First-principles data

According to r²SCAN, NiFe3O6 (Cmmm) (remark: not the ground state; doubtful) has a spin polarisation of the electronic states near the Fermi level of -97.94 % and a maximum site-projected spin moment of 2.613 μB.
Experimentally, unstrained Ni3Fe (Pm-3m) has an ordered moment of 3 μB (for Fe, ordered alloy, approximate value, neutron scattering). At the GGA-PBEsol level, Ni3Fe (Pmmn) (-3% equibiaxial strain in (001), other strain components zero) shows a spin polarisation of the electronic states near the Fermi level of -57.41 %, a maximum site-projected spin moment of 2.614 μB, an E(ε) − E(0) of 33.61 meV per atom and a mean biaxial stress (tension positive) of -18.70 GPa.
According to TPSS, Rb2KRuF6 (Fm-3m) has a spin polarisation of the electronic states near the Fermi level of -100 % and a maximum site-projected spin moment of 0.820 μB.
At the r²SCAN level, WTi3O8 (Immm) (-1.2% isotropic strain within the (001) plane) shows a spin polarisation of the electronic states near the Fermi level of 53.47 %, a maximum site-projected spin moment of 0.856 μB, an E(ε) − E(0) of 6.327 meV per atom and a mean biaxial stress (tension positive) of -7.546 GPa.
At the r²SCAN level, MnRhAsO (Pmmn) (ferromagnetic alignment) (remark: doubtful) shows a spin polarisation of the electronic states near the Fermi level of 27.51 %.
According to AM05+U, Eu2Zn7Al (P-4m2) (under uniaxial strain of +2% in the [110] direction) has a spin polarisation of the electronic states near the Fermi level of 1.78 % and a maximum site-projected spin moment of 6.739 μB.
According to DFT-LDA, Cs2NaVI6 (P-3m1) (+3% shear strain between [1-100] and [0001]) has a spin polarisation of the electronic states near the Fermi level of 100 % and a maximum site-projected spin moment of 1.876 μB.
At the BEEF-vdW level, HfTi2Cr2N5 (R-3m) (remark: not the ground state; doubtful) shows a spin polarisation of the electronic states near the Fermi level of -15.18 %.